{"compound": "Ru2CaSrO6", "space_group": "I-42m, #121", "method": "DFT (r2SCAN)", "net spin moment [Bohr magnetons per atom]": 0.40}
{"compound": "19H-SiC", "system": "+2.25% biaxial strain in the (11-20) plane, other dimensions held", "observed": "unstrained SiC (alpha, wurtzite, P63mc): electron mass 0.6 m_e (300 K)", "method": "DFT-PBEsol", "electron band mass [m_0]": 0.41}